When V$_\text{Cu}^{0}$ (next to 9 Cu and 3 P) in Cu$_{3}$P (P-3c1, no. 165) (24-atom supercell) is calculated with RPBE, the electronic DOS in a window of about ±0.4 eV centered on the Fermi energy is 0.181 states/eV per atom. We ran LDA on face-centered cubic Ru and found that its electronic DOS in a window of about ±0.4 eV centered on the Fermi energy is 1.060 states/eV per atom. We ran LDA on Ga substituting for Si in MoSi (P213) (25% Ga) (remark: doubtful: the average over energy may be far from the value at the Fermi level itself, and can even change the other way) and found that its electronic DOS in a window of about ±0.4 eV centered on the Fermi energy is 0.587 states/eV per atom. We ran optB88-vdW on H$_\text{i}^{0}$ in WMo$_{2}$C$_{3}$ (P-6m2, no. 187) (24-atom supercell) and found that its electronic DOS in a window of about ±0.4 eV centered on the Fermi energy is 0.174 states/eV per atom. When RuIrO$_{4}$ (P-42$_{1}$m, no. 113) is calculated with LDA, the electronic DOS in a window of about ±0.4 eV centered on the Fermi energy is 0.461 states/eV per atom. We ran PW91 on Cu3Au-type Ag$_{3}$Au and found that its electronic DOS in a window of about ±0.4 eV centered on the Fermi energy is 0.276 states/eV per atom, its polycrystalline shear modulus in the Voigt-Reuss-Hill approximation is 27.55 GPa, its VRH Young's modulus is 75.59 GPa and its ΔE$_{mix}$ vs. Fm-3m Ag and Fm-3m Au is -43.70 meV atom⁻¹. We ran PBEsol on P$_\text{As}$ in In$_{3}$AsSb$_{2}$ (P-3m1, no. 164) (sublattice concentration 1/4) (remark: doubtful) and found that its electronic DOS in a window of about ±0.4 eV centered on the Fermi energy is 0.472 states/eV per atom. We ran PBEsol on NbSnS$_{4}$ (P-3m1, no. 164) and found that its electronic DOS in a window of about ±0.4 eV centered on the Fermi energy is 0.307 states/eV per atom.